Ag2In2GaSn3 in C222 by r2SCAN+SOC → ΔE$_{f}$ 0.17 eV per atom
Ba$_{2}$CaBiO$_{6}$ in R$\bar{3}$, rhombohedral by MACE-MPA-0 (machine-learned potential) → ΔE$_{f}$ -2.21 eV per atom
U$_{2}$Pd$_{2}$Sn in P4/mbm, tetragonal by r²SCAN (remark: doubtful: it includes the strain energy of another functional's geometry) → ΔE$_{f}$ -0.45 eV per atom
Rh$_{3}$Ga in Pmmn, orthorhombic by SOGGA (remark: doubtful: it includes the strain energy of another functional's geometry) → ΔE$_{f}$ -0.30 eV per atom
NiSeS in P213 by r2SCAN+rVV10 (remark: doubtful: it includes the strain energy of another functional's geometry) → ΔE$_{f}$ -0.34 eV per atom
Mg$_{2}$Cd$_{3}$STe$_{4}$ in Imm2, orthorhombic by SevenNet-0 (machine-learned potential) → ΔE$_{f}$ -0.71 eV per atom
CaCuSn in P$\bar{6}$2m, hexagonal by r²SCAN → ΔE$_{f}$ -0.40 eV per atom
Y$_{2}$Sc$_{3}$SiTe$_{5}$ in C2/m, monoclinic by rev-vdW-DF2 (remark: doubtful: it includes the strain energy of another functional's geometry) → ΔE$_{f}$ -1.31 eV per atom